formula & space group & case & functional & remark & result \\
\hline
Tl2SbCl & P-6m2 & - & rev-vdW-DF2 & - & density of states within about 0.2 eV of the Fermi level 0.434 states/eV per atom \\
Ta6GeSi & Pm-3 & -1% biaxial strain in the (001) plane & r²SCAN & - & density of states within about 0.2 eV of the Fermi level 0.956 states/eV per atom; energy relative to the unstrained cell 3.671 meV/atom; mean in-plane stress, positive in tension -3.857 GPa \\
delta-WN & P-6m2 & +2% biaxial strain in the (0001) plane & GGA-PBEsol & - & density of states within about 0.2 eV of the Fermi level 0.497 states/eV per atom; mean Fermi velocity 7.106 10⁵ m/s; energy relative to the unstrained cell 16.56 meV/atom; mean in-plane stress, positive in tension 12.70 GPa \\
AsTe & Fm-3m & - & GGA-PBE & doubtful & density of states within about 0.2 eV of the Fermi level 0.573 states/eV per atom; mean Fermi velocity 14.28 10⁵ m/s \\
Ce2AsO2 & I4/mmm & - & revPBE & - & density of states within about 0.2 eV of the Fermi level 1.598 states/eV per atom; spin polarisation near the Fermi level 96.71 %; largest spin moment on one atom 0.502 μB \\
PtMnSi & F-43m & - & r²SCAN & - & density of states within about 0.2 eV of the Fermi level 0.470 states/eV per atom; mean Fermi velocity 6.161 10⁵ m/s; spin polarisation near the Fermi level -3.17 %; largest spin moment on one atom 3.767 μB \\
LiNi2Sn & Fm-3m & +2% biaxial strain parallel to (110) & r²SCAN & - & density of states within about 0.2 eV of the Fermi level 0.614 states/eV per atom; mean Fermi velocity 5.286 10⁵ m/s; energy relative to the unstrained cell 6.785 meV/atom; mean in-plane stress, positive in tension 3.943 GPa \\
CsLuMn2O6 & P-6m2 & - & GGA-PBE & - & density of states within about 0.2 eV of the Fermi level 0.135 states/eV per atom; spin polarisation near the Fermi level 18.81 %; largest spin moment on one atom 2.664 μB \\
PdCu7 & Pmm2 & - & GGA-PBE & - & density of states within about 0.2 eV of the Fermi level 0.323 states/eV per atom \\
Ru2Pt & P63/mmc & at the lattice parameters of Ru2Ni & GGA-PBE & - & density of states within about 0.2 eV of the Fermi level 0.971 states/eV per atom \\
ZrAg & Pm-3m & - & rev-vdW-DF2 & - & density of states within about 0.2 eV of the Fermi level 1.480 states/eV per atom; mean Fermi velocity 2.964 10⁵ m/s \\
Cr3MnTe4 & P2/m & - & GGA-PBEsol & - & density of states within about 0.2 eV of the Fermi level 0.613 states/eV per atom; spin polarisation near the Fermi level 15.99 %; largest spin moment on one atom 3.736 μB \\